Computed values

Te⁺ + O + 2e⁻ channel of gas-phase TeO electron ionization by PBE0-D3(BJ)//ωB97X-D3(BJ) (remark: not checked against measurements) → thermodynamic energy threshold E_thr at 0 K 12.67 eV